Computed values

At the r²SCAN level, Sc$_{8}$PtAg$_{2}$ in No. 12 shows a total magnetic moment per atom of 0.0 μB per atom.
At the HSE level, palladium difluoride (PdF$_{2}$) in No. 14 shows a calculated minimum direct band gap of 2.91 eV and a calculated SOC-corrected band gap of 2.80 eV.
At the r²SCAN level, BaNiGe3 in Cmcm shows a R at λ = 450 nm of 50 %, a R at λ = 550 nm of 53 %, a R at λ = 633 nm of 55 % and a R at λ = 650 nm of 56 %.
At the r²SCAN level, Sc$_{5}$Ga$_{2}$Te in No. 140 shows a number of electrons in occupied 5s states per Te atom of 1.7, an E$_{F}$-referenced center of mass of the occupied Te 5s partial DOS of -12.91 eV, a number of electrons in occupied 5p states per Te atom of 4.5 and an E$_{F}$-referenced center of mass of the occupied Te 5p partial DOS of -4.77 eV.
According to HSE, Li2YbVF8 in I-4 has a largest absolute integrated magnetization in any V atomic sphere of 1.63 Bohr magnetons and a largest absolute integrated magnetization in any Yb atomic sphere of 0.99 Bohr magnetons.
According to r2SCAN+U+rVV10 shifted to the HSE06 gap, KCu$_{2}$MoCl$_{8}$ in No. 2 has a refractive index at 589 nm at 34° to the c axis of 1.66, an index of refraction at 23° to the a-axis for a wavelength of 589 nm of 1.78 and a refractive index at 589 nm in a direction 27° from the b axis of 2.00.
At the r2SCAN+rVV10 level, CaLaAsS in R3m shows a B/G of 1.57, a speed of sound (longitudinal) of 5.06 km s⁻¹, a v$_{t}$ of 2.97 km s⁻¹, a Debye-averaged speed of sound of 3.29 km s⁻¹, a Debye temp. of 328 K and a glass limit of κ$_{lat}$ of 0.69 W m⁻¹ K⁻¹.
At the r²SCAN level, LiTlZnSe2 in C2/m shows an avg. Bader charge (Li) of 0.88 e, an avg. Bader charge (Tl) of 0.58 e, an avg. Bader charge (Zn) of 0.79 e and an avg. Bader charge (Se) of -1.12 e.
According to HSE, Cs$_{2}$RhBr$_{2}$F$_{4}$ in No. 139 has a largest absolute integrated magnetization in any Rh atomic sphere of 0.65 Bohr magnetons.
According to r²SCAN, Fe$_{2}$NiPdN in No. 123 has a nearest-neighbour Ni–N distance of 1.88 angstrom, a nearest-neighbour Fe–N distance of 1.93 angstrom and a nearest-neighbour Fe–Pd distance of 2.70 angstrom.
At the r²SCAN level, Mn$_{2}$PdN in No. 166 shows a volume of 12 Å^3/atom.
At the r²SCAN level, BaCuF6 in R-3m shows an unscreened intraband plasma energy of 1.34 eV, a lowest unscreened intraband plasma energy over electric-field directions of 1.17 eV, a lowest plasmon energy of 0.86 eV, an extent of the optically clear region above the plasmon energy of 0.26 eV, a total solar absorptance of an opaque surface of 85 % and a VLT (10 nm film) of 79 %.